DFT results

crystal & symmetry & theory & sizes of the largest moments within atomic spheres (Cu) [μB] \\
\hline
C$_{14}$H$_{10}$CuO$_{4}$ & P2$_{1}$/c & hybrid DFT (HSE06) & 0.75 \\